Simulation summary

MnMoGa2 in No. 11 was studied in DFT (PBE), where its mean Ga-site bond distance (CN = 13) equals 2.829 Å.